First-principles data

1. amorphous SiO2 surface with an OH density of 4.1 nm⁻², reaction [C4H10O3P]* + Ru(chd)(CO)3 → [C4H10O3P]Ru(chd)(CO)2* + CO (Ru(chd)(CO)3 = tricarbonyl(1,3-cyclohexadiene)ruthenium) at a full inhibitor layer of butylphosphonic acid (bound by BuPO3H2 + OH* → PC4H10O3* + H2O; 3.4 per nm²), 1.45 nm² surface unit cell, gas-phase pressure of 10 Pa: transition-state theory on ωB97M-V//r2SCAN+rVV10 (remark: not checked against measurements; from a constrained structure, not a true saddle; one patch of a glass that a learned potential made; the slab has a lower form; with estimated vibrations) E_a(from adsorbed state, 250 °C) in the Arrhenius rate law 1.41 eV, lg(k/s⁻¹) for the reaction starting from the adsorbed state, 250 °C 0.4, log10 of the backward rate constant (s⁻¹) at 250 °C 9.4, log10 γ (γ = reaction probability per collision) at 250 °C -11.8